DFT-LDA run on Ir2PdSi2 in P4/mbm, (100) surface, 7.0 Å film finished: electronic density of states near the Fermi level (within about 0.2 eV) = 0.514 states/eV per atom
GGA-PBEsol run on SrLaIr2Ge4 in Amm2, (010) surface, slab thickness = 11.0 Å finished: electronic density of states near the Fermi level (within about 0.2 eV) = 0.581 states/eV per atom
DFT-LDA run on ZrTi3C2S2 in P3m1, (11-20) surface, 8.1 Å film finished: electronic density of states near the Fermi level (within about 0.2 eV) = 0.501 states/eV per atom
GGA-PBEsol run on PdNi2Al3 in P4/mmm, (101) surface, slab thickness = 11.1 Å finished: electronic density of states near the Fermi level (within about 0.2 eV) = 0.471 states/eV per atom